DFT results

Compound	Space group	Theory	Remark	Result
Ca6SiGeN6	R3	vdW-DF3-opt2	-	conduction-band effective mass 1.17 mₑ
CuAg3Zn2Sn2S8	P1, #1	LDA	doubtful: it includes the strain energy of another functional's geometry	formation enthalpy -0.42 eV/atom